Computed values

cubic AgAl₅S₈ (#216) / r2SCAN / phonon free energy at 50 K 49 meV atom⁻¹ / phonon free energy at 100 K 47 meV atom⁻¹ / phonon free energy at 200 K 36 meV atom⁻¹ / phonon free energy at 298 K 15 meV atom⁻¹ / phonon free energy at 600 K -87 meV atom⁻¹ / phonon free energy at 1000 K -280 meV atom⁻¹